Simulation summary

ordered Sr0.5Ca0.5NiH3 (space group #225) by DFT-r2SCAN => volume 9.2 Å³/atom
ZrBiYPbO6 (space group #13) by r2SCAN+rVV10 => net magnetic moment 0.00 μB/atom